Q: What does DFT-r2SCAN give for NdPt₄In (F4̄3m)?
A: The main component V_zz of the EFG tensor at Nd is 0.00 ×10²¹ V/m² and the main component V_zz of the EFG tensor at In is 0.00 ×10²¹ V/m².

Task: estimate the DFT-r2SCAN result for La₂Ni₂Sb (P4/mbm).
Answer: Sb 5s electron count per atom (filled states) 1.5, antimony 5s band centre (filled states only, Fermi level at zero) -9.50 eV, Sb 5p electron count per atom (filled states) 3.6 and antimony 5p band centre (filled states only, Fermi level at zero) -2.91 eV

Task: estimate the DFT-r2SCAN result for Ru-99 Mossbauer data on Mn₂RuAl (F4̄3m).
Answer: ruthenium isomer shift referenced to metallic ruthenium -0.22 mm/s, quadrupolar coupling constant at the Ru nucleus 0.10 mm/s, main component V_zz of the EFG tensor at Ru 1.29 ×10²¹ V/m² and EFG asymmetry parameter η at the Ru site 0.00

Q: What does DFT-r2SCAN give for K3NO4 (Pnma)?
A: The hole effective mass along the b axis is 7.8 m₀ and the hole eff. mass (a direction) is 48 m₀.

Task: estimate the DFT-r2SCAN result for BaFe₄B₄ (P4₂/n).
Answer: largest sphere-integrated spin magnetic moment 2.08 μ_B and energy difference E_non-AM − E_AM between the most stable non-altermagnetic and altermagnetic orders -66 meV per magnetic atom

Q: What does r2SCAN+rVV10 give for RbLiCdTe₂ (I4̄m2)?
A: The electron DOS effective mass is 0.19 m₀, the N_c at 300 K is 2.1e+18 cm^-3, the energy difference between the first and second conduction bands is 1.17 eV, the effective mass (holes) is 0.75 m₀, the hole DOS effective mass is 2.0 m₀ and the hole effective density of states (Nv) at 300 K is 7.3e+19 cm^-3.

Task: estimate the r2SCAN+U result for Li₄NiRuO₆ (C2).
Answer: electron DOS effective mass 13 m₀, N_c at 300 K 1.2e+21 cm^-3, spacing of the two lowest conduction bands in the spin channel of the CBM 0.45 eV, effective mass (holes) 6.3 m₀, hole DOS effective mass 8.8 m₀ and hole effective density of states (Nv) at 300 K 6.5e+20 cm^-3

Task: estimate the DFT-r2SCAN result for Mg₄Pt₇Si₆ (Im3̄m).
Answer: shortest Pt–Si distance 2.48 Å and shortest Mg–Pt distance 2.84 Å

Task: estimate the DFT-r2SCAN result for ZrNiCu (I4mm).
Answer: bare intraband plasma frequency ħω_p 4.29 eV, minimum Drude plasma frequency over polarization directions 3.74 eV, lowest-energy plasmon 14.73 eV, onset of interband transitions 0.50 eV, absorptance averaged over the solar spectrum in the opaque limit 51 % and daylight transmission at 10 nm thickness 19 %

Task: estimate the DFT-r2SCAN result for TiMo₂Ga (Ama2).
Answer: Ga quadrupolar coupling constant C_Q (absolute value) 2.02 MHz and highest zero-field quadrupole resonance frequency of the Ga nuclei 1.02 MHz

Task: estimate the r2SCAN+rVV10 result for LiMg₂InTe₄ (I4̄2m).
Answer: mean atomic volume 33.1 Å^3/atom

Task: estimate the r2SCAN+rVV10 result for Cs₂HfI₅Cl (I4mm).
Answer: chlorine 3p band centre (filled states only, valence band top at zero) -3.03 eV

Q: What does r2SCAN+rVV10 give for Sr2GaBiP (P21/m)?
A: The reflectivity at 450 nm is 34 %, the reflectivity at 550 nm is 32 %, the reflectivity at 633 nm is 34 % and the reflectivity at 650 nm is 36 %.

Q: What does r2SCAN+U shifted to the HSE06 gap give for La₂MgCrO₆ (C2/m)?
A: The computed onset–gap separation (E_onset − E_gap) is 0.27 eV, the direct absorption onset at α = 10 μm⁻¹ is 3.65 eV, the direct-transition absorption coefficient α(589 nm) is 0.00 per μm and the limiting efficiency of a 0.5-micrometre-thick solar cell based on the direct absorption spectrum is 8.1 %.

Q: What does DFT-r2SCAN give for Nb₃Mn₂Al₃ (Immm)?
A: The largest sphere-integrated spin magnetic moment is 3.26 μ_B.

Task: estimate the DFT-r2SCAN result for La₂Au₄ZnGa₃ (P4̄m2).
Answer: DOS at the Fermi level 0.53 per eV per atom

Task: estimate the DFT-r2SCAN result for Sc₂Ru₂C₃ (C2/m).
Answer: mean interband ε″ (800–2500 nm) 34

Q: What does r2SCAN+rVV10 give for BiAs (R3m)?
A: The Drude plasma energy ħΩ_p is 0.55 eV, the v_F,rms is 3.95 ×10⁵ m/s, the ρ·λ is 721 ×10⁻¹⁶ Ω m², the smallest principal plasma frequency is 0.46 eV, the ω_p,max is 0.69 eV and the product of resistivity and electron mean free path along the most favourable axis is 477 ×10⁻¹⁶ Ω m².

Task: estimate the DFT-r2SCAN result for TiAgAl₂ (P4/mmm).
Answer: 3d-projected local density of states at the Fermi level per eV per titanium atom 1.27, 4d-projected local density of states at the Fermi level per eV per silver atom 0.058 and 3p-projected local density of states at the Fermi level per eV per aluminum atom 0.31

Q: What does DFT-HSE06 give for Na₃Ho₃SnS₈ (R3̄m) (remark: 4f levels left out)?
A: The computed band-gap energy is 1.70 eV.

Q: What does r2SCAN+rVV10 give for C₆H₆Cl₂CuN₄ (P1̄)?
A: The distance to the convex hull is 330 meV atom⁻¹, the cohesive energy E_c is 4.58 eV/atom and the density is 2.00 g/cm³.

Q: What does DFT-r2SCAN give for YTiFe₄ (F4̄3m)?
A: The Y magnetic moment is -0.43 μ_B, the Ti magnetic moment is -1.60 μ_B and the Fe magnetic moment is 2.62 μ_B.

Task: estimate the r2SCAN+U+rVV10 result for CsHg2MnI8 (P-1).
Answer: Mn quadrupolar coupling constant C_Q (absolute value) 2.50 MHz and highest zero-field quadrupole resonance frequency of the Mn nuclei 0.732 MHz

Q: What does DFT-r2SCAN give for BaInGaF6 (P3m1)?
A: The valence-band hole effective mass within the ab plane is 1.8 m₀ and the effective mass of holes in the c direction is 4.2 m₀.

Task: estimate the r2SCAN+U result for MgCr2O6 (C2/m).
Answer: E(VB) − E(VB−1) in the spin channel of the valence-band maximum 0.33 eV

Task: estimate the DFT-r2SCAN result for UOs₃ (Pm3̄m).
Answer: L* (CIELAB colour) 81, CIELAB red-green coordinate a* 2, CIE b* -2 and metric chroma C*_ab 3

Q: What does r2SCAN+rVV10 give for C₁₄H₁₁NO₃ (P2₁)?
A: The elastic modulus c11 is 25.9 GPa, the elastic modulus c12 is 4.3 GPa, the elastic modulus c13 is 4.0 GPa, the elastic modulus c22 is 15.2 GPa, the elastic modulus c23 is 6.3 GPa and the elastic modulus c33 is 14.8 GPa.

Task: estimate the DFT-r2SCAN result for Cs₃In₃(PO₄)₄ (C2/c).
Answer: Pugh's ductility index (B/G) 2.07, longitudinal sound velocity 4.64 km/s, sound velocity v_T (shear mode) 2.52 km/s, average sound speed v_avg 2.81 km/s, T_Debye 332 K and lower limit of lattice thermal conductivity 0.85 W/m-K

Task: estimate the DFT-r2SCAN result for Rh₁₂GaB₆ (Im3̄).
Answer: mean Bader atomic volume of rhodium 14.2 Å³, mean Bader atomic volume of gallium 11.5 Å³ and mean Bader atomic volume of boron 6.0 Å³

Task: estimate the r2SCAN+rVV10 result for Eu(SH)Br (P63mc).
Answer: average Eu Bader charge 1.54 e, average H Bader charge 0.01 e, average S Bader charge -0.76 e and average Br Bader charge -0.79 e

Q: What does DFT-r2SCAN give for Ac2MgTiS6 (C2/m)?
A: The electron DOS effective mass is 1.8 m₀, the N_c at 300 K is 5.9e+19 cm^-3, the energy difference between the first and second conduction bands is 0.12 eV, the effective mass (holes) is 0.55 m₀, the hole DOS effective mass is 0.77 m₀ and the hole effective density of states (Nv) at 300 K is 1.7e+19 cm^-3.

Task: estimate the DFT-r2SCAN result for Ba₂NiPt₃Sb₄ (P4̄m2).
Answer: width of the photon-energy range with hyperbolic dispersion 0.00 eV and mean interband ε″ (800–2500 nm) 25